According to r²SCAN, Ba2RhSn2 (space group No. 12) has an intraband plasma frequency of 2.40 eV, an rms band velocity at the Fermi level of 3.74 ×10⁵ m/s, a ρ_0λ product of 35.0 ×10⁻¹⁶ Ω m², a smallest intraband plasma frequency of 1.40 eV, a max. plasma freq. of 3.25 eV and a resistivity scaling figure of merit ρλ for the best axis of 19.7 ×10⁻¹⁶ Ω m². According to r²SCAN, Ba6Au5Bi (space group Immm) has a NN Ba–Au separation of 3.45 Å and a NN Ba–Bi separation of 3.55 Å. According to r²SCAN, HfTaN (space group No. 129) has a ρλ along the worst axis of 12.2 ×10⁻¹⁶ Ω m². At the r2SCAN+rVV10 level, C9H15CoNO7P2 (space group No. 9) shows a N 2p electron count per atom (filled states) of 3.3, a band center ε_2p − E_VBM of occupied N states of -5.43 eV, a H 1s electron count per atom (filled states) of 0.6, a band center ε_1s − E_VBM of occupied H states of -6.83 eV, a Co 3d electron count per atom (filled states) of 7.2 and a band center ε_3d − E_VBM of occupied Co states of -1.77 eV. At the r²SCAN level, ScPt7Si2 (space group No. 139) shows a Sc 3d electron count per atom (filled states) of 1.8, a centre of gravity of the occupied Sc 3d states with respect to the Fermi energy of -3.10 eV, a Pt 5d electron count per atom (filled states) of 9.0, a centre of gravity of the occupied Pt 5d states with respect to the Fermi energy of -3.71 eV, a Si 3p electron count per atom (filled states) of 2.8 and a centre of gravity of the occupied Si 3p states with respect to the Fermi energy of -5.40 eV. According to r²SCAN, In8Ga6Sn (space group No. 148) has a Ga-site V_zz of -2.57 ×10²¹ V/m², a quadrupole asymmetry parameter for gallium of 0.33, a Ga NQCC (absolute value) of 10.6 MHz, a highest Ga NQR frequency of 5.40 MHz, a Sn-site V_zz of 0.42 ×10²¹ V/m² and a quadrupole asymmetry parameter for tin of 0.00. At the r²SCAN level, epsilon-Fe2N shows a density of states at the Fermi energy of 0.47 per eV per atom. At the r²SCAN level, Ni5B3 (space group No. 140) shows an E_f of -0.25 eV atom⁻¹. According to r2SCAN+rVV10, Sr2SeBr2 (space group R-3m) has an energy separation between the two highest valence bands of 0.00 eV. According to r²SCAN, Zr12TaIn3 (space group No. 123) has a Zr 4d electron count per atom (filled states) of 3.1, a centre of gravity of the occupied Zr 4d states with respect to the Fermi energy of -1.48 eV, a Ta 5d electron count per atom (filled states) of 3.9, a centre of gravity of the occupied Ta 5d states with respect to the Fermi energy of -1.63 eV, an In 5s electron count per atom (filled states) of 1.1 and a centre of gravity of the occupied In 5s states with respect to the Fermi energy of -6.28 eV. At the r²SCAN level, MgMnGa2 (space group No. 123) shows a log-log slope of magnetic moment versus volume of 0.57 and a hydrostatic bulk modulus of 70.7 GPa. At the r²SCAN level, antiperovskite Er3AlC shows an Al-site V_zz of 0.00 ×10²¹ V/m² and a C-site V_zz of 0.00 ×10²¹ V/m². According to r²SCAN, LaNiRhGe2 (space group P4/nmm) has a C11 of 224 GPa, a C12 of 78.1 GPa, a C13 of 95.1 GPa, a C33 of 193 GPa, a C44 of 82.6 GPa and a C66 of 67.0 GPa. According to r2SCAN+rVV10, C4H8N10O2 (space group No. 2) has a NN H–N separation of 1.02 Å, a NN C–H separation of 1.08 Å, a NN C–O separation of 1.23 Å, a smallest nitrogen–nitrogen separation d_min of 1.25 Å and a NN C–N separation of 1.30 Å. At the r²SCAN level, MnAu3 (space group No. 139) shows a magnitude of the spin contribution to the manganese magnetic moment in the presence of SOC of 4.34 μ_B. At the r²SCAN level, Sc2VInC (space group No. 123) (remark: metallic, and in good metals electrons carry most of the heat) shows a Pugh ratio (K/G) of 1.32, a speed of sound (longitudinal) of 6.65 km/s, a shear-wave speed c_s of 4.09 km/s, a v_m of 4.51 km/s, a θ_Debye of 521 K and a lower limit of lattice thermal conductivity of 1.2 W/(m K). According to r²SCAN, HfTiSbAs (space group No. 187) has a σ_abs/V for a small spherical nanoparticle in water at λ = 400–700 nm of 12 μm²/μm³ and a σ_abs/V for a small spherical nanoparticle in water at λ = 700–1350 nm of 6.0 μm²/μm³. At the r2SCAN+rVV10 level, LaMg2Bi2 (space group No. 164) shows a modulus of rigidity of 21.2 GPa, a modulus of elasticity in tension of 55.4 GPa, a transverse contraction ratio of 0.31, a mass per unit volume of 6.60 g cm⁻³, a hydrostatic bulk modulus of 47.4 GPa and a Ranganathan–Ostoja-Starzewski anisotropy index of 1.0. According to r2SCAN+rVV10, Ba2GeTeSe5 (space group No. 36) has an intraband plasma frequency of 2.79 eV, an rms band velocity at the Fermi level of 8.77 ×10⁵ m/s, a ρ_0λ product of 55.6 ×10⁻¹⁶ Ω m², a smallest intraband plasma frequency of 0.29 eV, a max. plasma freq. of 4.81 eV and a resistivity scaling figure of merit ρλ for the best axis of 18.7 ×10⁻¹⁶ Ω m². According to r²SCAN, NbCoRhGa (space group No. 216) has a real dielectric function ε_1(633 nm) of 27 and an ε_2 at 633 nm of 23. At the r2SCAN+U level, MgFeGe2O6 (space group No. 14) shows an electron mass parallel to the c-axis of 0.36 m₀, an electron effective mass perpendicular to the bc plane of 0.40 m₀ and a conduction-band effective mass along b of 0.41 m₀. At the r2SCAN+rVV10 level, Cs3PaPu2Te6 (space group No. 12) shows a Bader partial charge averaged over Cs sites of 0.76 e, a Bader partial charge averaged over Pa sites of 1.92 e, a Bader partial charge averaged over Pu sites of 1.53 e and a Bader partial charge averaged over Te sites of -1.21 e. According to r²SCAN, CePd2GeSi (space group I4mm) has a Pd-site V_zz of 1.66 ×10²¹ V/m², a quadrupole asymmetry parameter for palladium of 0.15, a Pd NQCC (absolute value) of 26.5 MHz, a highest Pd NQR frequency of 7.90 MHz, a Ge-site V_zz of 3.94 ×10²¹ V/m² and a quadrupole asymmetry parameter for germanium of 0.00. According to r2SCAN shifted to the HSE06 gap, LiBaAgSiS4 (space group I-4) has a refractive index extrapolated to infinite wavelength of 2.21, an ε_∞ of 4.89, a 589 nm refractive index of 2.30, a birefringence Δn at long wavelengths of 0.063, a Δn(589 nm) of 0.073 and an Abbe's number of 20. At the HSE level, Fe2F5·2H2O (space group No. 15) shows a computed band gap E_g of 1.43 eV. According to r²SCAN, MnRh2Pt (space group No. 123) has a total magnetic moment per atom of 0.00 Bohr magnetons per atom. At the r2SCAN+U+rVV10 level, TlInVBr6 (space group No. 163) shows a hull distance of 28 meV per atom, a mass per unit volume of 4.83 g cm⁻³ and a formation energy per atom including spin-orbit coupling of -1.020 eV atom⁻¹. According to r²SCAN, EuAgSeF (space group No. 129) has a m(Eu) of 6.73 μ_B. At the r²SCAN level, Fe5Ni6Cu (space group No. 65) shows an average volume per atom of 11.2 A^3/atom. At the r2SCAN+rVV10 shifted to the HSE06 gap level, Al2Se3 (space group No. 9) shows a refractive index extrapolated to infinite wavelength of 2.37, an ε_∞ of 5.61, a 589 nm refractive index of 2.49, a birefringence Δn at long wavelengths of 0.004, a Δn(589 nm) of 0.008 and an Abbe's number of 16. At the r2SCAN + SOC level, PbICl (space group Pnma) shows a valence-band spin splitting of 0.00 meV, a valence-band spin-splitting coefficient α of 0.00 eV Å, a conduction-band spin splitting of 0.00 meV and a spin-splitting coefficient α for conduction electrons of 0.00 eV Å. According to r²SCAN, La2Au3Al4Sn (space group No. 115) has a density of states at the Fermi energy including spin-orbit interaction of 0.36 per eV per atom.